crystal, system, functional, remark, standard Gibbs energy change at 25 °C [kJ/mol]
"aqueous conversion of [In(CH3N5)(OH)2(H2O)3]⁺ (distorted octahedral, singlet, ligand bound by 1 ring N, protonated at ring N) to [In(CH2N5)(OH)(H2O)5]⁺ (pentagonal bipyramidal, singlet, ligand bound by 1 ring N)", "balanced by liquid water; ligand, in any protonation state: 5-aminotetrazolate", ωB97M-V/SMD//B3LYP-D4 with no outer waters, not checked against measurements, 9.9
"the aqueous conversion of [FeF(OH)(H2O)4] (octahedral, quintet) to [FeF(OH)(H2O)2] (tetrahedral, quintet)", balanced by liquid water, ωB97M-V/SMD//B3LYP-D4 with no outer waters, not checked against measurements, 0.0
"aqueous conversion of [W(OH)5(H2O)]⁻ (distorted octahedral, triplet) to [WO(OH)3]⁻ (square planar, singlet)", balancing H2O in the liquid state, LC-ωPBE-D3(BJ)/SMD//B3LYP-D4 with no outer waters, not checked against measurements, 28.3
"aqueous conversion of [Si(H2SiO4)(OH)3]⁻ (tetrahedral, singlet, ligand bound by 1 O, protonated at O ×2) to [Si(H3SiO4)(OH)4]⁻ (trigonal bipyramidal, singlet, ligand bound by 1 O, protonated at O ×3)", "balanced by liquid water; ligand, in any protonation state: silicate", ωB97M-V/SMD//B3LYP-D4 with no outer waters, not checked against measurements, 13.7
"the aqueous conversion of [Ti(C7H5O2)(OH)3(H2O)2] (octahedral, singlet, ligand bound by 1 carboxyl O) to [Ti(C7H5O2)(OH)3(H2O)] (octahedral, singlet, ligand bound by 2 carboxyl O)", "balanced by liquid water; ligand, in any protonation state: benzoate", ωB97M-V/SMD//B3LYP-D4 with 12 explicit outer waters and a learned potential's vibrations, not checked against measurements; unsure by about 10 kJ/mol, 0.0
"the aqueous conversion of [Zr(O2)(OH)3(H2O)]⁻ (roughly trigonal prismatic, singlet, ligand bound by 2 O) to [Zr(O2)(OH)3]⁻ (trigonal bipyramidal, singlet, ligand bound by 2 O)", "balanced by liquid water; ligand, in any protonation state: peroxide", PBE0-D3(BJ)/SMD//B3LYP-D4 with no outer waters, not checked against measurements, -1.4
"the aqueous conversion of [In(C5H10NO2S)(H2O)4]²⁺ (pentagonal bipyramidal, singlet, ligand bound by 1 amine N, 1 carboxyl O and 1 thioether S) to [In(C5H10NO2S)(H2O)3]²⁺ (octahedral, singlet, ligand bound by 1 amine N, 1 carboxyl O and 1 thioether S)", "balanced by liquid water; ligand, in any protonation state: L-methioninate", r2SCAN-D4/SMD//B3LYP-D4 with no outer waters, not checked against measurements, -6.4
"aqueous conversion of [Ta(C2H3O2)2(OH)3] (distorted pentagonal bipyramidal, singlet, ligand bound by 4 carboxyl O) to [Ta(C2H3O2)(C2H4O2)(OH)4] (octahedral, singlet, ligand bound by 2 carboxyl O, protonated at carboxyl O)", "balanced by liquid water; ligand, in any protonation state: acetate", PBE0-D3(BJ)/SMD//B3LYP-D4 with no outer waters, not checked against measurements, 8.6
"the aqueous conversion of [Ca(C6H5O7)(H2O)5]⁻ (square antiprismatic, singlet, ligand bound by 1 alcohol OH and 2 carboxyl O, protonated at coordinated alcohol O) to [Ca(C6H5O7)(H2O)4]⁻ (capped trigonal prismatic, singlet, ligand bound by 1 alcohol OH and 2 carboxyl O, protonated at coordinated alcohol O)", "balanced by liquid water; ligand, in any protonation state: citrate", ωB97M-V/SMD//B3LYP-D4 with 12 explicit outer waters and a learned potential's vibrations, not checked against measurements; unsure by about 10 kJ/mol, 1.0
"the aqueous conversion of [Pb(HO2)(H2O2)(OH)(H2O)] (seesaw, singlet, ligand bound by 1 O and 1 OH, protonated at O ×2 and coordinated O) to [Pb(HO2)2(H2O)] (trigonal pyramidal, singlet, ligand bound by 2 O, protonated at O ×2)", "balanced by liquid water; ligand, in any protonation state: peroxide", ωB97M-V/SMD//B3LYP-D4 with 12 explicit outer waters and a learned potential's vibrations, not checked against measurements; unsure by about 10 kJ/mol, 11.0
"aqueous conversion of [Cu(C2H6O7P2)(H2O)3] (square pyramidal, doublet, ligand bound by 2 phosphoryl O, protonated at alcohol O and phosphoryl O ×2) to [Cu(C2H6O7P2)(H2O)4] (square pyramidal, doublet, ligand bound by 1 phosphoryl O, protonated at alcohol O and phosphoryl O ×2)", "balanced by liquid water; ligand, in any protonation state: 1-hydroxyethane-1,1-diphosphonate", ωB97M-V/SMD//B3LYP-D4 with no outer waters, not checked against measurements, 14.7
"aqueous conversion of [Ti(C2H3O2)(OH)3(H2O)] (distorted octahedral, singlet, ligand bound by 2 carboxyl O) to [Ti(C2H3O2)(OH)3(H2O)2] (octahedral, singlet, ligand bound by 1 carboxyl O)", "balanced by liquid water; ligand, in any protonation state: acetate", r2SCAN-D4/SMD//B3LYP-D4 with no outer waters, not checked against measurements, 12.3
"aqueous conversion of [In(H2P2O7)(H2O)5]⁺ (octahedral, singlet, ligand bound by 1 phosphoryl O, protonated at phosphoryl O ×2) to [In(H2P2O7)(H2O)4]⁺ (octahedral, singlet, ligand bound by 2 phosphoryl O, protonated at phosphoryl O ×2)", "balanced by liquid water; ligand, in any protonation state: pyrophosphate", PBE0-D3(BJ)/SMD//B3LYP-D4 with no outer waters, not checked against measurements, -3.7
"aqueous conversion of [SnCl2(H2O)4]²⁺ (octahedral, singlet) to [SnCl2(H2O)5]²⁺ (pentagonal bipyramidal, singlet)", balancing H2O in the liquid state, ωB97M-V/SMD//B3LYP-D4 with 12 explicit outer waters and a learned potential's vibrations, not checked against measurements; unsure by about 10 kJ/mol, 20.0
"aqueous conversion of [MoOF(OH)3]⁻ (trigonal bipyramidal, doublet) to [MoOF(OH)3(H2O)]⁻ (octahedral, doublet)", balancing H2O in the liquid state, ωB97M-V/SMD//B3LYP-D4 with 12 explicit outer waters and a learned potential's vibrations, not checked against measurements; unsure by about 10 kJ/mol, 13.0
"aqueous conversion of [Co(O2)(H2O)5]⁺ (octahedral, quintet, ligand bound by 1 O) to [Co(O2)(H2O)4]⁺ (trigonal bipyramidal, quintet, ligand bound by 1 O)", "balanced by liquid water; ligand, in any protonation state: peroxide", PBE0-D3(BJ)/SMD//B3LYP-D4 with no outer waters, "not checked against measurements; a ligand is largely a radical, so the oxidation state is only formal", 17.1
"the aqueous conversion of [CoCl(OH)(H2O)4]⁺ (octahedral, singlet) to [CoCl(OH)(H2O)3]⁺ (trigonal bipyramidal, quintet)", balanced by liquid water, r2SCAN-D4/SMD//B3LYP-D4 with no outer waters, "not checked against measurements; a closed shell was kept, though an open one is lower; a species may have a lower form", 6.2
"the aqueous conversion of [FeF4(H2O)2]⁻ (octahedral, sextet) to [FeF4(H2O)]⁻ (trigonal bipyramidal, sextet)", balanced by liquid water, ωB97M-V/SMD//B3LYP-D4 with no outer waters, not checked against measurements, 1.9
"aqueous conversion of [Ce(OH)(H2O)7]³⁺ (dodecahedral, singlet) to [Ce(OH)(H2O)8]³⁺ (tricapped trigonal prismatic, singlet)", balancing H2O in the liquid state, ωB97M-V/SMD//B3LYP-D4 with no outer waters, not checked against measurements, 13.7
"the aqueous conversion of [Cu(C2H7NO)2(H2O)2]²⁺ (octahedral, doublet, ligand bound by 2 alcohol OH and 2 amine N, protonated at coordinated alcohol O ×2) to [Cu(C2H7NO)2(H2O)3]²⁺ (octahedral, doublet, ligand bound by 1 alcohol OH and 2 amine N, protonated at alcohol O and coordinated alcohol O)", "balanced by liquid water; ligand, in any protonation state: ethanolamine", LC-ωPBE-D3(BJ)/SMD//B3LYP-D4 with no outer waters, not checked against measurements, 18.5
"the aqueous conversion of [CoCl4(H2O)2]⁻ (octahedral, singlet) to [CoCl4(H2O)]⁻ (trigonal bipyramidal, quintet)", balanced by liquid water, r2SCAN-D4/SMD//B3LYP-D4 with no outer waters, "not checked against measurements; a closed shell was kept, though an open one is lower; a structure keeps a stray imaginary mode", -14.5
"aqueous conversion of [CuF(H2O)5]⁺ (octahedral, doublet) to [CuF(H2O)3]⁺ (square planar, doublet)", balancing H2O in the liquid state, r2SCAN-D4/SMD//B3LYP-D4 with no outer waters, not checked against measurements, 14.2
"aqueous conversion of [Sb(OH)2(H2O)2]⁺ (seesaw, singlet) to [Sb(OH)2(H2O)]⁺ (trigonal pyramidal, singlet)", balancing H2O in the liquid state, LC-ωPBE-D3(BJ)/SMD//B3LYP-D4 with no outer waters, not checked against measurements, 9.8
"aqueous conversion of [GaCl3(H2O)] (tetrahedral, singlet) to [GaCl3(H2O)2] (trigonal bipyramidal, singlet)", balancing H2O in the liquid state, r2SCAN-D4/SMD//B3LYP-D4 with no outer waters, not checked against measurements, 5.5